Computed values

Crystal & Space group & Functional & avg. NN distance at the Hg site (12 neighbors) [Å] \\
\hline
Hg₂Al & P2₁/m, No. 11 & DFT-PBEsol & 3.194 \\